HSE predicts that ordered Ag2CdSi0.5Ge0.5S2Se2 (space group Amm2, No. 38) has a ρ of 5.085 g/cm³, a mean NN distance of 2.364 angstrom, a lattice parameter a of 8.001 angstrom, a length of lattice vector b of 8.209 angstrom, a lattice parameter c of 11.94 angstrom and an average nearest-neighbor distance around Si (CN = 4) of 2.214 angstrom.
r²SCAN predicts that Zn3CoF8 (space group C2/m) has a ρ of 4.863 g/cm³, a mean NN distance of 2.015 angstrom, a lattice parameter a of 9.395 angstrom, a length of lattice vector b of 6.307 angstrom, a lattice parameter c of 4.692 angstrom and a lattice parameter β (conventional cell) of 90.11 deg.
r²SCAN predicts that FeRuCo6Ni6 (space group Amm2, No. 38) has a ρ of 9.286 g/cm³, a mean NN distance of 2.463 angstrom, a lattice parameter a of 3.516 angstrom, a length of lattice vector b of 3.506 angstrom, a lattice parameter c of 25.03 angstrom and an average nearest-neighbor distance around Ru (CN = 12) of 2.557 angstrom.
GGA-PBEsol gives ordered Ca2Zn0.5Cd0.5N2 (space group Cmmm, No. 65) a ρ of 4.024 g/cm³, a mean NN distance of 2.117 angstrom, a lattice parameter a of 5.015 angstrom, a length of lattice vector b of 12.95 angstrom, a lattice parameter c of 5.009 angstrom and an average nearest-neighbor distance around Zn (CN = 2) of 1.838 angstrom.
GGA-PBEsol gives Ge5S6 (space group C2/m) a ρ of 4.390 g/cm³, a mean NN distance of 2.524 angstrom, a lattice parameter a of 6.334 angstrom, a length of lattice vector b of 11.01 angstrom, a lattice parameter c of 6.381 angstrom and a lattice parameter β (conventional cell) of 109.2 deg.
rev-vdW-DF2 predicts that CuAg3N4C4O4 (space group P-1) has a ρ of 3.818 g/cm³, a mean NN distance of 1.425 angstrom, a lattice parameter a of 5.689 angstrom, an average nearest-neighbor distance around Ag (CN = 2) of 2.165 angstrom and an average nearest-neighbor distance around Cu (CN = 2) of 1.887 angstrom.
r²SCAN predicts that Pd2AlS3 (space group Cm) has a ρ of 4.852 g/cm³, a mean NN distance of 2.259 angstrom, a lattice parameter a of 6.450 angstrom, a length of lattice vector b of 11.33 angstrom, a lattice parameter c of 6.637 angstrom and a lattice parameter β (conventional cell) of 108.5 deg.
GGA-PBEsol predicts that MgAg2Zn6 (space group C2/m, No. 12) has a ρ of 7.753 g/cm³, a mean NN distance of 2.666 angstrom, a lattice parameter a of 8.784 angstrom, a length of lattice vector b of 3.926 angstrom, a lattice parameter c of 8.241 angstrom and a lattice parameter β (conventional cell) of 107.7 deg.